First-principles data

1. Co-for-Al substitution at the Σ3 (112)[1-10] STGB of L1_2 Al3Sc, replacing Al at the most compressed boundary site, coverage of one solute atom per 1.64 nm²: r²SCAN (remark: not checked against measurements) ΔE_seg from a substitutional site in bulk Al3Sc (negative = attractive) -0.21 eV
2. Cu_Al at the CSL interface between Al3Sc(111) and wurtzite AlN(000-1) with N termination of the AlN, on the most strongly compressed Al site, 1.16 nm²/solute, 4:13 matched surface cells, rotated 13.9°, AlN strained by 3.2%/3.2%: r²SCAN (remark: not checked against measurements; an idealized interface, with no sites tried inside the AlN) ΔE_seg from a substitutional site in bulk Al3Sc (negative = attractive) 0.20 eV
3. Cu-for-Sc substitution at the Al3Sc(111)‖3C-SiC(111) (Si-terminated) coincidence interface, Γ = 1/1.16 atoms/nm², 4:13 interface supercell, twisted by 13.9°, SiC lattice strained 4.1% and 4.1%: r²SCAN (remark: not checked against measurements; an idealized interface, with no sites tried inside the SiC) minimum segregation energy over all sites, relative to a substitutional site in bulk Al3Sc (negative if bound) -1.53 eV
4. Ti_Sc substitutional defect at the coincidence-site interface of Al3Sc(111) and Ta-terminated WC-structured TaN(0001), Γ = 1/0.87 atoms/nm², 1:4 interface supercell, twisted by 0°, TaN lattice strained -1.6% and -1.6%: RPBE (remark: not checked against measurements; an idealized interface, with no sites tried inside the TaN) minimum segregation energy over all sites, relative to a substitutional site in bulk Al3Sc (negative if bound) -0.31 eV